We ran Eliashberg theory (on r2SCAN's linear response, with PBEsol's spin-orbit correction) on Ba2PbBi2 (space group Immm) (spin-orbit: if heavy) and found that its clean-limit coherence length (r2SCAN, with any SOC correction) is 283 nm and its λ⟨ω²⟩ (r2SCAN, with any SOC correction) is 30 meV². When SrPb2Sn2 (space group Cmcm) (spin-orbit: if heavy) is calculated with Eliashberg theory (on r2SCAN's linear response, with PBEsol's spin-orbit correction), the clean-limit coherence length (r2SCAN, with any SOC correction) is 108 nm, the relative spread of the superconducting gap over the Fermi surface (r2SCAN, with any SOC correction) is 14 % and the λ⟨ω²⟩ (r2SCAN, with any SOC correction) is 52 meV². We ran Eliashberg theory (on r2SCAN's linear response, with PBEsol's spin-orbit correction) on NaSnTe2 (space group R-3m) (spin-orbit: if heavy) and found that its clean-limit coherence length (r2SCAN, with any SOC correction) is 261 nm and its λ⟨ω²⟩ (r2SCAN, with any SOC correction) is 49 meV². When lutetium nickel borocarbide (space group I4/mmm) (spin-orbit: if heavy) is calculated with Eliashberg theory (on r2SCAN's linear response, with PBEsol's spin-orbit correction), the clean-limit coherence length (r2SCAN, with any SOC correction) is 11 nm, the relative spread of the superconducting gap over the Fermi surface (r2SCAN, with any SOC correction) is 81 % and the λ⟨ω²⟩ (r2SCAN, with any SOC correction) is 1652 meV². When W3N2 (space group R-3m) (spin-orbit: if heavy) is calculated with Eliashberg theory (on r2SCAN's linear response, with PBEsol's spin-orbit correction), the clean-limit coherence length (r2SCAN, with any SOC correction) is 49 nm, the superconducting gap variation over the Fermi surface is 54 % and the λ⟨ω²⟩ (r2SCAN, with any SOC correction) is 875 meV². When Nb2NiTe6 (space group C2/m) (spin-orbit: if heavy) is calculated with Eliashberg theory (on r2SCAN's linear response, with PBEsol's spin-orbit correction), the clean-limit coherence length (r2SCAN, with any SOC correction) is 317 nm and the λ⟨ω²⟩ (r2SCAN, with any SOC correction) is 113 meV². When AgIr3O8 (space group Cmmm) (spin-orbit: if heavy) is calculated with Eliashberg theory (on r2SCAN's linear response, with PBEsol's spin-orbit correction), the clean-limit coherence length (r2SCAN, with any SOC correction) is 37 nm, the relative spread of the superconducting gap over the Fermi surface (r2SCAN, with any SOC correction) is 64 % and the λ⟨ω²⟩ (r2SCAN, with any SOC correction) is 911 meV². We ran Eliashberg theory (on r2SCAN's linear response, with PBEsol's spin-orbit correction) on Nb12Sn3Bi (space group Fm-3) (spin-orbit: if heavy) and found that its clean-limit coherence length (r2SCAN, with any SOC correction) is 3 nm, its relative spread of the superconducting gap over the Fermi surface (r2SCAN, with any SOC correction) is 21 % and its λ⟨ω²⟩ (r2SCAN, with any SOC correction) is 509 meV². When LuSn3 (space group Cmcm) (spin-orbit: if heavy) is calculated with Eliashberg theory (on r2SCAN's linear response, with PBEsol's spin-orbit correction), the clean-limit coherence length (r2SCAN, with any SOC correction) is 3775 nm and the λ⟨ω²⟩ (r2SCAN, with any SOC correction) is 63 meV². We ran Eliashberg theory (on r2SCAN's linear response, with PBEsol's spin-orbit correction) on ScTi2W3C6 (space group R3m) (spin-orbit: if heavy) and found that its clean-limit coherence length (r2SCAN, with any SOC correction) is 55 nm, its relative spread of the superconducting gap over the Fermi surface (r2SCAN, with any SOC correction) is 99 % and its λ⟨ω²⟩ (r2SCAN, with any SOC correction) is 1004 meV². When LuNi2Cd (space group Fm-3m) (spin-orbit: if heavy) is calculated with Eliashberg theory (on r2SCAN's linear response, with PBEsol's spin-orbit correction), the clean-limit coherence length (r2SCAN, with any SOC correction) is 4299 nm and the electron–phonon coupling constant times mean square phonon energy is 61 meV². We ran Eliashberg theory (on r2SCAN's linear response, with PBEsol's spin-orbit correction) on PdBi2 (space group I4/mmm) and found that its clean-limit coherence length (r2SCAN, with any SOC correction) is 40 nm, its λ⟨ω²⟩ (r2SCAN, with any SOC correction) is 65 meV² and its ω_log (r2SCAN, with any SOC correction) is 4.5 meV. When ZrNbTe (space group P4/nmm) (spin-orbit: if heavy) is calculated with Eliashberg theory (on r2SCAN's linear response, with PBEsol's spin-orbit correction), the clean-limit coherence length (r2SCAN, with any SOC correction) is 28 nm, the relative spread of the superconducting gap over the Fermi surface (r2SCAN, with any SOC correction) is 107 % and the λ⟨ω²⟩ (r2SCAN, with any SOC correction) is 212 meV². We ran Eliashberg theory (on r2SCAN's linear response, with PBEsol's spin-orbit correction) on HfNb2Cu (space group C2/m) (spin-orbit: if heavy) and found that its clean-limit coherence length (r2SCAN, with any SOC correction) is 17 nm, its relative spread of the superconducting gap over the Fermi surface (r2SCAN, with any SOC correction) is 48 % and its λ⟨ω²⟩ (r2SCAN, with any SOC correction) is 302 meV². We ran Eliashberg theory (on r2SCAN's linear response, with PBEsol's spin-orbit correction) on HfNb (space group Imma) (spin-orbit: if heavy) and found that its clean-limit coherence length (r2SCAN, with any SOC correction) is 13 nm, its relative spread of the superconducting gap over the Fermi surface (r2SCAN, with any SOC correction) is 28 % and its λ⟨ω²⟩ (r2SCAN, with any SOC correction) is 238 meV².